DFT results

Within r2SCAN meta-GGA, Ge5 Nb1 [P21/c, no. 14] is found to have a volumetric mass density of 6.33 g/cm^3, a decomposition energy ΔEd (compound minus competing phases) of 79 meV/atom, an E_coh of 4.39 eV atom⁻¹ and an electronic DOS g(EF) of 0.14 per eV per atom.
Mn23Si6 [Fm-3m] (double counting: fixed, bands: pbesol, kelvin: 600) was studied in PBEsol+DMFT at 600 K with a fixed double counting, paramagnetic, where its DMFT bandgap Eg in the PM phase equals 0.0 eV, its maximum persistent local magnetic moment along one axis in the paramagnetic state (DMFT) equals 2.87 Bohr magnetons and its largest DMFT instantaneous local moment m_inst along the spin quantisation axis equals 3.19 Bohr magnetons.